r²SCAN run on YbC₆ (P6₃/mmc) finished: reflectivity for light of wavelength 450 nm = 54 %, reflectivity for light of wavelength 550 nm = 63 %, reflectivity for light of wavelength 633 nm = 71 %, reflectivity for light of wavelength 650 nm = 72 %
r²SCAN run on Nb8Al (Fmmm) finished: reflectivity for light of wavelength 450 nm = 53 %, reflectivity for light of wavelength 550 nm = 60 %, reflectivity for light of wavelength 633 nm = 67 %, reflectivity for light of wavelength 650 nm = 68 %
r²SCAN run on Sc2Ga3Si2 (C2/m) finished: reflectivity for light of wavelength 450 nm = 61 %, reflectivity for light of wavelength 550 nm = 60 %, reflectivity for light of wavelength 633 nm = 60 %, reflectivity for light of wavelength 650 nm = 60 %
r²SCAN run on Pd₅AlSn (P4/mmm) finished: reflectivity for light of wavelength 450 nm = 55 %, reflectivity for light of wavelength 550 nm = 58 %, reflectivity for light of wavelength 633 nm = 62 %, reflectivity for light of wavelength 650 nm = 63 %
r²SCAN run on RhPdB (C2/m) finished: reflectivity for light of wavelength 450 nm = 49 %, reflectivity for light of wavelength 550 nm = 57 %, reflectivity for light of wavelength 633 nm = 61 %, reflectivity for light of wavelength 650 nm = 61 %
r²SCAN run on HfZrFeNi (F-43m) finished: reflectivity for light of wavelength 450 nm = 44 %, reflectivity for light of wavelength 550 nm = 50 %, reflectivity for light of wavelength 633 nm = 50 %, reflectivity for light of wavelength 650 nm = 49 %
r²SCAN+rVV10 run on Sr₂Sb₂Te (I4/mmm) finished: reflectivity for light of wavelength 450 nm = 19 %, reflectivity for light of wavelength 550 nm = 43 %, reflectivity for light of wavelength 633 nm = 63 %, reflectivity for light of wavelength 650 nm = 64 %
r²SCAN run on Ni3Rh2B2 (C2/m) finished: reflectivity for light of wavelength 450 nm = 51 %, reflectivity for light of wavelength 550 nm = 58 %, reflectivity for light of wavelength 633 nm = 62 %, reflectivity for light of wavelength 650 nm = 62 %
r²SCAN run on Ba₃In₂Si₂ (Immm) finished: reflectivity for light of wavelength 450 nm = 46 %, reflectivity for light of wavelength 550 nm = 42 %, reflectivity for light of wavelength 633 nm = 41 %, reflectivity for light of wavelength 650 nm = 41 %
r²SCAN run on Mg₈Au₂Al (Imm2) finished: reflectivity for light of wavelength 450 nm = 75 %, reflectivity for light of wavelength 550 nm = 75 %, reflectivity for light of wavelength 633 nm = 70 %, reflectivity for light of wavelength 650 nm = 70 %
r²SCAN run on Y₆RuRh₅ (Cmmm) finished: reflectivity for light of wavelength 450 nm = 35 %, reflectivity for light of wavelength 550 nm = 42 %, reflectivity for light of wavelength 633 nm = 54 %, reflectivity for light of wavelength 650 nm = 56 %
r²SCAN run on FeCoIrGa (F-43m) finished: reflectivity for light of wavelength 450 nm = 52 %, reflectivity for light of wavelength 550 nm = 61 %, reflectivity for light of wavelength 633 nm = 56 %, reflectivity for light of wavelength 650 nm = 55 %
r²SCAN+rVV10 run on Sr₂ZnAs (Amm2) finished: reflectivity for light of wavelength 450 nm = 35 %, reflectivity for light of wavelength 550 nm = 42 %, reflectivity for light of wavelength 633 nm = 36 %, reflectivity for light of wavelength 650 nm = 35 %
r²SCAN run on LaPd2Si2 (P4/nmm) finished: reflectivity for light of wavelength 450 nm = 44 %, reflectivity for light of wavelength 550 nm = 45 %, reflectivity for light of wavelength 633 nm = 51 %, reflectivity for light of wavelength 650 nm = 52 %
r²SCAN run on Ca₂YHfP₄ (P2/m) finished: reflectivity for light of wavelength 450 nm = 31 %, reflectivity for light of wavelength 550 nm = 35 %, reflectivity for light of wavelength 633 nm = 35 %, reflectivity for light of wavelength 650 nm = 36 %
r²SCAN run on Nd₂Ru₃Ge₅ (Ibam) finished: reflectivity for light of wavelength 450 nm = 41 %, reflectivity for light of wavelength 550 nm = 45 %, reflectivity for light of wavelength 633 nm = 45 %, reflectivity for light of wavelength 650 nm = 45 %